Within r2SCAN+rVV10, the reaction O-H* + ZnEt2 → O-ZnEt* + C2H6 (first ligand exchange) on hydroxylated monoclinic ZrO2(-111), with 4.5 bridging OH per nm² (in-plane supercell area of 1.33 nm²) is found to have a change in slab dipole per cell along the outward normal from before to after the step, once any volatile product has left of 0.07 e Å.
An O atom (bonded to 3 Hf at 1.99 to 2.12 Å; 3.9 Å from the defect's centre; 3.3 Å into the amorphous HfO2 from the interface) at an O vacancy (charge +2; 2.1 Å into the amorphous HfO2 from the interface) in a stack of 1L WS2 covered by amorphous HfO2 was studied in r2SCAN ΔSCF on HSE06+D3(BJ) geometries (remark: atoms' shifts narrowly missed their lab check; one small model of the interface; includes a wider rearrangement of the stack), where its core-level shift (CLS) of O 1s from its mean binding energy inside the pristine (defect-free) amorphous HfO2 equals 0.83 eV.